Simulation summary

Crystal & Case & Method & Remark & Result \\
\hline
amorphous multicomponent oxide with In, Ga and Zn cations in a mole ratio of 10:1:1 & In atom (bonded to 5 O; to 6 O without the defect; 2.48 Å from the defect) at an O vacancy (charge 0; the missing O was bonded to 4 In; nearest metals In at 1.7 Å, In at 2.0 Å, In at 2.5 Å, In at 2.9 Å and Zn at 3.7 Å) & r2SCAN & not checked against measurements; a learned potential made the glass; with the core hole its sign may differ & initial-state contribution to the In 1s binding energy shift from the average over In atoms in the defect-free film 0.04 eV; initial-state In 1s core-level binding energy shift relative to the same atom in the defect-free structure 0.38 eV \\
hydroxylated α-Al2O3(0001), with 15.3 bridging OH per nm² & band of the antisymmetric C-H stretch of CH3 bonded to Al (10 modes per cell) at the reacting site after the step O-SiMe3* + Al2Me6 → O-Al2Me5* + SiMe4 (earlier: SiMe3(NMe2) binds at O-H and loses NMe2 as HNMe2), 1.4 nm² cell & rev-vdW-DF2 & the product may have lower forms & bond length averaged over the stretching bonds 1.105 Å \\
the aqueous reaction H3PO4 + Ga(NH2)2(NH3)(NHGa(NH2)2(NH3)) → P(O)(OH)2(OGa(NH2)2(NH3)) + Ga(NH2)3(NH3) & undissociated molecules at 1 mol/L in pure water, no explicit solvent & LC-ωPBE-D3(BJ)/SMD//B3LYP-D4 & checked against only a few measurements & Gibbs free energy of reaction at 25 °C -133.7 kJ mol⁻¹ \\
amorphous multicomponent oxide with In, Ga and Zn cations in a mole ratio of 4:1:1 & O atom (bonded to 1 In and 3 Ga at 1.85 to 2.54 Å), quenched sample no. 7, free of defects & HSE06 on r²SCAN geometries & such values missed their lab check; a learned potential made the glass; the sign means little, as η is near 1 & oxygen-17 quadrupolar coupling C_Q 3.33 MHz \\
hydroxylated w-ZnO(0001) with a bridging OH coverage of 5.6 nm⁻² & Cl atom (in AlCl2; bonded to Al, and to Zn of the surface) of reacted AlCl3 (split into AlCl2 (on O and Zn) and Cl (on Zn)), surface coverage 0.92 nm⁻² & PBEsol ΔSCF on r²SCAN+rVV10 geometries & not checked against measurements; the slab has an unscreened polarization field; other products may be lower & chemical shift ΔE$_{b}$ of the chlorine 2p3/2 binding energy relative to chlorine bonded to aluminum in AlCl$_{3}$ vapour -3.67 eV \\
rutile (TiO$_{2}$) & osmium on the titanium site, charge +3, spin 1/2, about D2h symmetry, nucleus: Ti with 6 O at 1.85 to 2.07 Å, 3.07 Å from the atom with the most spin, mean of 2 alike & DD-PBE0 on HSE06 geometries & not checked against measurements; the sign means little, as η is near 1 & nuclear quadrupole coupling constant C$_{Q}$ of ⁴⁷Ti 11.5 MHz \\
bare β-Si3N4(0001) & reaction SiH2(NEt2)2 → SiH2(NEt2)* + NEt2* (dissociative adsorption), 1.50 nm² cell & RPBE//r²SCAN+rVV10 & r2SCAN+rVV10 missed its lab check on barriers; other bonds change too & barrier ΔE‡ to the back reaction 3.59 eV \\
amorphous In-Ga-O with In:Ga = 1:2 & O atom (bonded to 3 Ga; 3.75 Å from the defect) at interstitial H (charge -1; as a hydroxyl; nearest metals Ga at 2.4 Å, Ga at 2.6 Å, In at 2.7 Å, Ga at 2.9 Å and In at 2.9 Å) & r2SCAN & such values missed their lab check; a learned potential made the glass; metals trap two of the electrons, and in HSE06 such forms are almost never as stable as charge +1; includes a lasting rearrangement of the glass & oxygen-17 quadrupolar coupling C_Q 7.12 MHz; quadrupolar asymmetry parameter η$_{Q}$ 0.31 \\